orthorhombic CdZnSeTe (I212121, No. 24), pressure: 4 GPa | HSE06 | largest Cd–ligand distance in the first coordination shell 2.742 angstrom | volume strain ε_V -6.772 %
orthorhombic strontium cadmium oxide (Sr2CdO3) (Imm2, No. 44), +2.4% (001) biaxial strain | PBEsol | largest Cd–ligand distance in the first coordination shell 2.536 angstrom | out-of-plane strain ε_⊥ for the (001) orientation -1.675 %
monoclinic Cd3In2GaP3Se3 (Cm, No. 8), pressure: 2 GPa | HSE06 | largest Cd–ligand distance in the first coordination shell 2.640 angstrom | volume strain ε_V -3.008 %
triclinic CdGaAlSSe3 (P1, No. 1) | HSE06 | largest Cd–ligand distance in the first coordination shell 2.658 angstrom
orthorhombic cadmium diphosphide, uniaxially strained by -1% along [010] | r2SCAN | largest Cd–ligand distance in the first coordination shell 2.609 angstrom | average transverse strain 0.328 %
orthorhombic Cu2CdSiS2Se2 (Fmm2, No. 42) | HSE06 | largest Cd–ligand distance in the first coordination shell 2.631 angstrom
monoclinic intermetallic Ti10CdIn (C2/m, No. 12), uniaxially strained by -1% along [100] | r2SCAN | largest Cd–ligand distance in the first coordination shell 2.976 angstrom | average transverse strain 0.407 %
H2CdO2 (Cm), +3% biaxial strain in the (001) plane | r2SCAN (remark: doubtful: two programs disagree under PBEsol) | largest Cd–ligand distance in the first coordination shell 2.425 angstrom
monoclinic Cd3In3P3Se2S (Cm, No. 8), pressure: 1 GPa | HSE06 | largest Cd–ligand distance in the first coordination shell 2.656 angstrom | volume strain ε_V -1.577 %
monoclinic Cd3Zn2Se3STe (Cm, No. 8), uniaxially strained by -1% along [010] | HSE06 | largest Cd–ligand distance in the first coordination shell 2.806 angstrom | average transverse strain 0.304 %
MgCd4S2Se3 (Imm2), -1.5% biaxial strain in the (001) plane | r2SCAN | largest Cd–ligand distance in the first coordination shell 2.639 angstrom | out-of-plane strain ε_⊥ for the (001) orientation 2.169 %
MgCd2S2Se (Imm2), at 3 GPa | HSE06 | largest Cd–ligand distance in the first coordination shell 2.599 angstrom | volume strain ε_V -4.735 %